Within DFT-r2SCAN, interstitial B in monoclinic HfO2 [P21/c] (net spin 0 μB at charge +1 and 1 μB at charge 0) (remark: one charge is never the lowest (negative U)) is found to have a total mass-weighted distortion ΔQ (+1/0) of 2.48 amu^½ Å and a peak atomic displacement for the +1/0 charge-state pair of 0.21 Å.

Ag_i in β-Si3N4 (M_tot = 1 μ_B at q = -2, M_tot = 0 μ_B at q = -3) was studied in DFT-HSE06 (remark: one charge is never the lowest (negative U)), where its total mass-weighted distortion ΔQ (-2/-3) equals 1.20 amu^½ Å and its peak atomic displacement for the -2/-3 charge-state pair equals 0.10 Å.

Within DFT-r2SCAN, Co on Si's site in 4H-SiC [P63mc] (on the hexagonal site of Si, net spin 4 μB at charge -1 and 3 μB at charge -2) (remark: the spin is unsure) is found to have a total mass-weighted distortion ΔQ (-1/-2) of 0.44 amu^½ Å and a peak atomic displacement for the -1/-2 charge-state pair of 0.03 Å.

The (Ga_Si–H_i) defect complex in α-quartz SiO2 (M_tot = 1 μ_B at q = +1, M_tot = 0 μ_B at q = 0) was studied in DFT-r2SCAN (remark: one charge would lose its carrier to a band; depends on the cell's size), where its total mass-weighted distortion ΔQ (+1/0) equals 1.09 amu^½ Å and its peak atomic displacement for the +1/0 charge-state pair equals 0.07 Å.

Within DD-r2SCAN, the (As_Si–Se_Si) defect complex in Si (M_tot = 0 μ_B at q = +1, M_tot = 1 μ_B at q = 0) is found to have a total mass-weighted distortion ΔQ (+1/0) of 0.56 amu^½ Å and a peak atomic displacement for the +1/0 charge-state pair of 0.03 Å.